DFT results

gaseous Ir(Me-amd)(C2H4)2, name: (N,N'-dimethylacetamidinato)bis(ethylene)iridium by ωB97M-V without VV10//ωB97X-D3(BJ) => molecular dipole moment 3.29 D
single C_Al defect 5.4 Å beneath the Al-terminated Al3Ti(110) surface, relaxed C position: off-site by BEEF-vdW on rescaled rev-vdW-DF2 geometries (remark: the same calculation in rev-vdW-DF2 missed its lab check on pure metals) => substitution energy E_subst with CH4 gas minus 2 H2 as the C source and solid Al as the Al sink 3.69 eV
Cu native-oxide surrogate, Cu2O(100) with 5.6 bridging OH per square nanometer, butanethiol adsorbed, cell footprint 1.43 nm² by optB88-vdW//r2SCAN+rVV10 (remark: not checked against measurements) => adsorption energy for molecular (undissociated) adsorption, negative if favourable -0.83 eV
gaseous C2F5CH2OH⁻, doublet, in loosely held pieces, anion of: 2,2,3,3,3-pentafluoro-1-propanol by ωB97X-D3(BJ) => minimum Hirshfeld charge on a single F atom -0.49 e, most positive Hirshfeld charge on a single F atom -0.07 e, least positive Hirshfeld spin population of any fluorine atom 0.01, maximum Hirshfeld Nα − Nβ on one F atom 0.11
NO(ads) on clean Ta(110), associative (non-dissociative) adsorption at 0.81 nm⁻² by r2SCAN+rVV10 (remark: at best metastable, as a reacted form is lower in r2SCAN+rVV10) => adsorbate net charge from Bader analysis -1.69 e, ΔΦ_ads -0.09 eV, size of the Hirshfeld-partitioned spin moment on the adsorbed species 0.00 μB
interstitial B at the Σ9 (114)[1-10] symmetric tilt grain boundary in bcc W, one B atom per 0.21 nm² of boundary, pulled along its normal at 0 K with the lateral lattice held, 34-site bicrystal 4.5 Å across at its narrowest with boundaries 13 Å apart, strain counted from the clean bicrystal's length, tension positive by DFT (r2SCAN) => σn at ε = 0% -4.8 GPa, σn at ε = 3% 9.5 GPa, σn at ε = 6% 21.3 GPa, σn at ε = 9% 30.5 GPa, σn at ε = 12% 37.1 GPa, σn at ε = 15% 41.8 GPa
O vacancy in the vicinity of the a-Al2O3/a-ZrO2 interface, 0.1 Å into the amorphous Al2O3 from interface 1, total charge +1, reaction: H in the O vacancy → the vacancy + H on a nearby anion by HISS (remark: one path at one site in one model; not checked against measurements) => forward activation energy 2.30 eV, Ea,rev 0.17 eV, energy of reaction (final minus initial state) 2.13 eV
amorphous In-Ga-Zn oxide (In:Ga:Zn = 1:2:1), O atom (bonded to 2 In and 1 Ga; 3.67 Å from the defect) at interstitial H (charge -1; as a hydroxyl; nearest metals Ga at 2.4 Å, Zn at 2.5 Å, Zn at 2.5 Å, In at 2.6 Å and Ga at 2.8 Å) by HSE06 on r2SCAN geometries (remark: such values missed their lab check; a learned potential made the glass; metals trap two of the electrons, and in HSE06 such forms are almost never as stable as charge +1) => ¹⁷O QCC (C_Q) 5.67 MHz
gas-phase reaction BH2(nPr) → BH2 + nPr by r2SCAN-D4//PBE0-D3(BJ) (remark: not checked against measurements) => BDE_298 399.6 kJ/mol
clean ruthenium (0001) surface, reaction HfI4 → HfI3* + I* at a full inhibitor layer of acetylacetone (enol) (bound by Hacac → C5H7O2* + ½ H2; 2.5 per nm²), cell footprint 1.57 nm² by r2SCAN+rVV10 (remark: not checked against measurements; other bonds change too; the inhibitors move aside, over an unknown barrier) => final-state energy with products adsorbed, relative to reactants at infinite separation -2.25 eV
Heusler Cu2GaSc (No. 225), geometry optimized at the r²SCAN level by r2SCAN+SOC + Boltzmann transport with a constant mean free path (remark: the same calculation in r2SCAN missed its lab check) => 295 K Hall concentration (unsigned, from the mean Hall coefficient) 2.45 ×10²² cm⁻³, μH/λ at 295 K (mean free path λ in nm) 1.96 cm²/(V s)
perovskite SrTiO3 with 2 Nd for Sr and 1 Sr vacancy in 4 formula units, lowest arrangement found, stress-free, space group Cm by r2SCAN+rVV10 (remark: not checked against measurements) => Sr effective coordination number 10.1, greatest distance of any Sr atom from its ideal site 0.08 angstrom, avg. bond distance for Ti 1.943 angstrom, shortest Ti–X bond (X = any bonded atom) 1.857 angstrom, Ti effective coordination number 5.8, greatest distance of any Ti atom from its ideal site 0.11 angstrom
the gas-phase dissociative ionization e⁻ + GeH2(CF3) → GeH(CF3)⁺ + H + 2 e⁻ by r2SCAN-D4//ωB97X-D3(BJ) (remark: not checked against measurements) => thermochemical onset at 0 K 11.72 eV
amorphous In-Ga-Zn-O (In:Ga:Zn = 1:3:6), O atom (bonded to 1 In, 1 Ga and 1 Zn; 1.54 Å from the defect) at interstitial H (charge +1; as a hydroxyl; nearest metals Zn at 2.2 Å, Zn at 2.4 Å, Zn at 2.4 Å, Ga at 2.6 Å and Zn at 2.8 Å) by DFT (r2SCAN) (remark: such values missed their lab check; a learned potential made the glass; includes a lasting rearrangement of the glass) => ¹⁷O QCC (C_Q) -3.54 MHz, EFG asymmetry parameter η 0.89
4H-CSi, Zn on the Si site (Zn_Si), substitutional site 2b, coordination number 4 with C ligands, mean bond length at the site 1.89 Å by r2SCAN with HSE06 band edges (remark: such peaks were too low in GaN) => emission peak energy for radiative electron capture in charge state -1 1.44 eV
diamond cubic Si (No. 227), Ga-vacancy complex (V_Si–Ga_Si), q = -1, S = 1, approx. C3v by PBEsol on HSE06 geometries (remark: such values missed their lab check; not corrected for spin contamination) => ZFS parameter D (spin-spin only) 562 MHz, magnitude of the zero-field splitting parameter E (spin-spin contribution only) 0.00 MHz
ordered Hf0.5Zr0.5O2 (No. 7), O-site vacancy (V_O), O site, 2 Hf + 2 Zr neighbours at a mean 2.19 Å, net moment 0 μB at charge 0 and 1 μB at charge -1, metastable form at charge 0 by DD-r2SCAN => ε(0/-1) − Ev 5.47 eV, Ec − ε(0/-1) 0.86 eV
ligand-exchange pathway from MoO2Cl2 + SiH2Cl2 to MoH(O)2Cl + SiHCl3 in the gas phase by ωB97X-D3(BJ) => r(Mo–Cl) of the reacting bond in the first reactant 2.24 angstrom, Mo-Cl Mayer BO (reacting bond, reactant 1) 1.00, Hirshfeld partial charge on the Mo atom of the first reactant 0.89 e, length of the reacting Si–H bond in the second reactant 1.47 angstrom, MBO of the reacting Si–H bond in reactant 2 0.94, charge on the silicon centre in the second reactant by Hirshfeld partitioning 0.35 e
Ni2Si (No. 62), P in an interstitial position (P_i) by r2SCAN + defect scattering theory (remark: not checked against measurements; may not be converged with the cell's size; a host atom left its site as it relaxed) => Δρ0,avg/c in the dilute limit 32.2 μΩ cm per at.%, Δρ0,a/c in the dilute limit 31.0 μΩ cm per at.%, dilute-limit defect resistivity per at.% for current along b 28.3 μΩ cm per at.%, out-of-plane (c-axis) residual resistivity per at.%, dilute limit 37.4 μΩ cm per at.%
Si dangling bond backed by two C and one N near the nitrided SiO₂/4H-SiC(112̄0) interface, 0.6 Å into the 4H-SiC from interface 2, total charge 0, reaction: Si-H → bare Si + H in a nearby bond by r2SCAN + harmonic transition-state theory (remark: one path at one site in one model; the bonds that change differ from those named; only H's modes are counted; no tunnelling; the same calculation in HSE06 missed its lab check) => ratio of forward rate constants for H and D, kf(H)/kf(D), at 125 °C 1.9, ratio of forward rate constants for H and D, kf(H)/kf(D), at 400 °C 1.6, factor by which the reverse reaction is faster with hydrogen than with deuterium at 125 °C 2.3, factor by which the reverse reaction is faster with hydrogen than with deuterium at 400 °C 1.8
gadolinium-doped wurtzite Al0.67Sc0.33N (2.08% of cation sites), stress-free, Al31Sc16GdN48 SQS supercell, one configuration, monodomain by DFT (LDA) (remark: not checked against measurements) => stiffness tensor element c11 302 GPa, stiffness tensor element c12 157 GPa, stiffness tensor element c13 141 GPa, stiffness tensor element c33 185 GPa, stiffness tensor element c44 100 GPa
bixbyite In2O3 (Ia-3), interstitial Fe, charge +2, 4 unpaired electrons by hybrid DFT (HSE06) (remark: rough, as it relaxed to another structure than r2SCAN's; that move may be an artifact of one k-point) => separation between the iron atom and each of its 3 nearest oxygen atoms 2.04 angstrom, Fe–O distance (4th to 6th nearest O atoms) 2.42 angstrom, nearest-neighbor Fe–In distance 2.52 angstrom
AlCu (No. 12), Al-site vacancy (V_Al), β = 125° by DFT-PBEsol (remark: not checked against measurements; its lowest form is Cu vacancy plus Cu on Al's site) => binding energy (Cu vacancy and Cu on Al's site, energy released on pairing) -0.01 eV
Ni4ZnZr (No. 216), geometry optimized at the r²SCAN level by DFT-PBEsol => ρ₀λ figure of merit in the constant-mean-free-path approximation 17.0 ×10⁻¹⁶ Ω m²
perovskite CaTiO3, (001) film at -2% biaxial strain, space group Pm by DD-PBE0 on r2SCAN+rVV10 geometries (remark: not checked against measurements) => calculated bandgap energy 4.13 eV
CHNH2/HfSi(210) (Si termination, lattice parameters b < c < a) by optB88-vdW//rev-vdW-DF2 (remark: the same calculation in rev-vdW-DF2 missed its lab check) => ΔEf (vs. CH4(g), NH3(g), H2(g)) 0.52 eV
Ga (No. 63), (111) single crystal, in-plane transport perpendicular to [1-10], fully diffuse surface scattering (p = 0) by r2SCAN + a Boltzmann size-effect model (remark: not checked against measurements; the lattice has imaginary phonons at 295 K in one or more functionals) => ρ(295 K) of a square wire, w = h = 5 nm 23.7 uOhm cm, ρ(295 K) of a square wire, w = h = 10 nm 16.3 uOhm cm, ρ(295 K) of a square wire, w = h = 20 nm 12.6 uOhm cm
dissociative electron attachment to gas-phase CHFClI yielding H⁻ and CFClI by PBE0-D3(BJ)//ωB97X-D3(BJ) (remark: not checked against measurements) => thermochemical onset at 0 K 3.29 eV
amorphous InGaO_x (In/Ga = 1/5), Ga atom (neighbours O at 1.91, 1.92, 1.94, 1.96 and 1.97 Å; nearest metal Ga at 3.15 Å; 4.36 Å from the defect) at an O vacancy (charge +1; the missing O was bonded to 4 Ga; nearest metals Ga at 1.9 Å, Ga at 2.2 Å, Ga at 2.3 Å, Ga at 2.4 Å and Ga at 3.5 Å) by DFT (r2SCAN) (remark: not checked against measurements; a learned potential made the glass; it may ionize in a larger cell; this method's Ga and In couplings were 30 to 70% too small in two measured radicals; the isotropic part lacks core polarization; this form is never the stable one in HSE06) => isotropic component of the ⁶⁹Ga hyperfine coupling tensor 176 MHz, ⁶⁹Ga hyperfine tensor eigenvalue closest to zero 173 MHz, principal ⁶⁹Ga hyperfine coupling constant of intermediate magnitude 173 MHz, principal ⁶⁹Ga HFCC (largest in magnitude) 181 MHz
HfO2 (Pca21), Y on Hf's site, net spin 2 μB at charge +1 and 1 μB at charge 0 by DD-r2SCAN (remark: the same atoms are lower as another defect; from an extrapolated curve; such values missed their lab check) => ΔE_rel at q = +1, initial geometry q = 0 1.12 eV, dimensionless Huang–Rhys coupling constant S for the defect relaxing in charge state +1 from its charge 0 geometry 34
antipolar orthorhombic (Pbca) ZrO2 with Ba on 3.12% of the cation sites and compensating vacancies on 1.56% of the O sites, clamped to the polar phase's (111) plane at -3% biaxial strain, in its own lowest orientation, one quasi-random Zr31BaO63 cell by HSE06 on r2SCAN+rVV10 geometries (remark: not checked against measurements) => energy of the highest filled state with respect to the polar Pca2_1 film's, with the anions as the alignment reference -0.05 eV, ΔEC relative to the polar Pca21 film (aligned at the anions) 0.03 eV
an O vacancy with added NH near the interface of amorphous HfO2 on amorphous InGaZn4O7, 0.2 Å into the amorphous HfO2 from interface 1 by HISS (remark: one site in one model; the passivant doesn't stay bonded at the defect; includes a wider rearrangement of the stack; the same calculation in HSE06 missed its lab check) => trap energy ET − EV for the +4/+3 transition, with respect to the a-InGaZn4O7 valence band 1.45 eV